Calculated properties

With r²SCAN, we obtain for Bi2 Cr1 Pd9 (No. 123) a formation enthalpy of -0.2 eV/atom. Calculations on ScMn6Ga6 (Imm2) with r²SCAN yield a partial DOS of Sc 3d states at EF per eV and Sc atom of 0.63, a partial DOS of Mn 3d states at EF per eV and Mn atom of 0.57, a partial DOS of Ga 4s states at EF per eV and Ga atom of 0.033 and a partial DOS of Ga 4p states at EF per eV and Ga atom of 0.24. Calculations on Bi1 Ni1 Se1 (No. 31) with r²SCAN yield a magnetic moment per atom of 0.1 μ_B/atom. Calculations on Cr1 Sn2 (No. 70) with r²SCAN yield a Fermi-level density of states g(EF) in the presence of SOC of 0.51 per eV per atom. Calculations on Cd1 Cu2 S2 Se2 Sn1 (No. 42) with r²SCAN yield a magnitude of CQ(S) of 16.5 MHz and a max. NQR freq. (S) of 8.23 MHz. Calculations on Mn4O7F (Pc) with r²SCAN+U yield a formation enthalpy of -1.9 eV/atom. With r²SCAN, we obtain for Au1 Si2 Y1 (No. 63) a volume per atom of 19 Å³ per atom. Calculations on Rb2 Se1 Te1 Tl1 (No. 11) with r²SCAN+rVV10 yield a perceptual lightness L* of 49, a CIELAB red-green coordinate a* of 2, a CIELAB b* of -9 and a CIE 1976 a,b chroma of 10.